Calculated properties

* Bi3 S2 Sc1 Se2 Te2, freestanding sheet: LDA formation energy -0.64 eV/atom
* Ge2 Hf1 O8 Sn1 (P2, No. 3): SevenNet-l3i5 (machine-learned potential) formation energy -2.02 eV/atom
* SbI3ClF7 (P1): r2SCAN+D3(BJ)-ATM formation energy -1.63 eV/atom
* boron subphosphide (R3̄m, No. 166): PBE+D3(BJ) (remark: doubtful: it includes the strain energy of another functional's geometry) formation energy -0.30 eV/atom; vs measured: formation enthalpy = -129.7 kJ/mol (298 K, from white phosphorus; uncertainty up to 25 kcal/mol; assumed Debye temperature used, vapour equilibrium)